First-principles data

compound, case, method, remark, Arrhenius activation energy of the reaction from the adsorbed state (250 °C) [eV], log10 of the rate constant of the reaction from the adsorbed state in s⁻¹ (250 °C), log10 of the reverse rate constant in s⁻¹ (250 °C), "log10 of the forward rate per site in s⁻¹, ignoring the reverse reaction (250 °C)"
"methyl-terminated amorphous SiO₂ with residual OH (2.8 Si-CH₃ and 1.4 OH per nm²), a model of SiOCH", "reaction O-H* + Ru(PhEt)(Et-chd) → O-Ru(PhEt)(Et-chd·H)* (Ru(PhEt)(Et-chd) = (1-ethyl-1,4-cyclohexadiene)(ethylbenzene)ruthenium) at a full inhibitor layer of bis(dimethylamino)dimethylsilane (bound by SiMe2(NMe2)2 + H* → SiC4H12N* + C2H7N; 0.7 per nm²), A = 1.45 nm², P = 10 Pa", transition-state theory on HSE06-D3(BJ)//r2SCAN+rVV10, not checked against measurements; one patch of a glass that a learned potential made; the slab may have a lower form; with estimated vibrations, 1.94, -6.0, 2.8, -14.4